formula & space group & case & functional & energy to create a vacancy of the most electronegative constituent [eV] & ΔM$_{tot}$ per vacancy [μB] \\
\hline
TaMo5N9 & Cm & neutral N vacancy & r²SCAN & 1.33 & 0.00 \\